formula	symmetry	method	remark	ΔH$_{f}$ [eV atom⁻¹]
orthorhombic MgCdHgS$_{3}$	C222	PET-OMat-S (machine-learned potential)	-	-0.73
trigonal ordered Hf$_{0.5}$Zr$_{0.5}$Fe$_{2}$	P$\bar{3}$m1	optB88-vdW	doubtful: it includes the strain energy of another functional's geometry	-0.30
Cu2NiAl3	P4/mmm	optPBE-vdW	-	-0.33
orthorhombic ordered Si$_{0.5}$Ge$_{0.375}$Sn$_{0.125}$	Cmm2	PBEsol	-	0.06
Nb4MoIr3	I4/mmm	PET-OMat-S (machine-learned potential)	-	-0.27
triclinic ordered Mg$_{1.5}$Zn$_{0.5}$PbS$_{2}$Se	P1	r2SCAN-L	doubtful: it includes the strain energy of another functional's geometry	-1.08
hexagonal WRe$_{2}$S$_{6}$	P$\bar{6}$m2	BEEF-vdW	-	-0.45
rhombohedral BAl$_{4}$PSb$_{4}$	R3m	r2SCAN	-	-0.09
orthorhombic ordered Mg$_{0.25}$Cd$_{0.25}$Zn$_{0.5}$Te	Amm2	PBEsol	-	-0.48
La2BiO2	I4/mmm	HSE06	doubtful: it includes the strain energy of another functional's geometry	-2.86
tetragonal Y$_{2}$Ir$_{4}$InGe$_{3}$	P$\bar{4}$m2	r2SCAN	-	-0.75
orthorhombic Ti$_{6}$W$_{5}$Rh	Immm	MS0	doubtful: it includes the strain energy of another functional's geometry	-0.12
tetragonal VMoPt$_{8}$	P4/m	HSE06	-	-0.36
monoclinic Sr$_{4}$CoNi$_{3}$Ga$_{8}$	Cm	r2SCAN+rVV10	-	-0.44
Pb2SnSSe2	P-3m1	SCAN	doubtful: it includes the strain energy of another functional's geometry	-0.50
mitrofanovite Pt$_{3}$Te$_{4}$	-	PET-MAD-S 1.6 (machine-learned potential)	doubtful: it includes the strain energy of another functional's geometry	-0.41
trigonal Pb$_{3}$Cd$_{5}$S$_{8}$	P3m1	PET-OMat-S (machine-learned potential)	-	-0.53
tetragonal ordered Cd$_{0.4}$Hg$_{0.6}$Te	I$\bar{4}$m2	LDA	-	-0.17
monoclinic CaAgAuGeS$_{4}$	C2	PBEsol	-	-0.68
rhombohedral W$_{2}$MoCo	R$\bar{3}$m	r2SCAN	-	0.44
tetragonal Pt$_{5}$GaAs	P4/mmm	OFR2	-	-0.35
tetragonal BaSrPt	P4/nmm	r2SCAN	-	-0.62
Pt4Cu2InGa	I4/mmm	rev-vdW-DF2	-	-0.39
Mo3S3Se2Te	P3m1	HSE06+D3(BJ)	doubtful: it includes the strain energy of another functional's geometry	-0.78